First-principles data

BEEF-vdW predicts that Y2ZrO3 [I4/mmm] (on the lattice of Y2ZrN3) (remark: doubtful) has a density of electronic states g(E) within roughly 0.2 eV on either side of the Fermi level of 0.348 states/eV per atom. LAK gives SnGe [Pmma] a density of electronic states g(E) within roughly 0.2 eV on either side of the Fermi level of 0.043 states/eV per atom. r2SCAN+rVV10 gives TaNi6Ga [P-6m2] a density of electronic states g(E) within roughly 0.2 eV on either side of the Fermi level of 0.421 states/eV per atom. v2-sregTM gives Ag2In [Cmcm] (+0.75% (001) biaxial strain) a density of electronic states g(E) within roughly 0.2 eV on either side of the Fermi level of 0.273 states/eV per atom. DFT (r2SCAN) gives LaPdCu4 [Cmmm] a density of electronic states g(E) within roughly 0.2 eV on either side of the Fermi level of 0.468 states/eV per atom. r2SCAN+D3(BJ)-ATM gives Pd2In [R3m] a density of electronic states g(E) within roughly 0.2 eV on either side of the Fermi level of 0.460 states/eV per atom, a Drude plasma energy ħω_p averaged over directions of 6.155 eV, a Drude plasma frequency for light polarized in the basal plane of 6.204 eV, a free-carrier plasma energy in the c direction of 6.054 eV, a directionally averaged resistivity–mean free path product of 10.30 10⁻¹⁶ Ω m² and an in-plane ρλ product of 9.617 10⁻¹⁶ Ω m². AM05 gives MoPt2-type VNi2 (+1.6% (010) biaxial strain) a density of electronic states g(E) within roughly 0.2 eV on either side of the Fermi level of 0.890 states/eV per atom and an average band velocity magnitude at EF of 3.256 10⁵ m/s. TM gives Ti2PdB2 [Cmmm] a density of electronic states g(E) within roughly 0.2 eV on either side of the Fermi level of 0.551 states/eV per atom.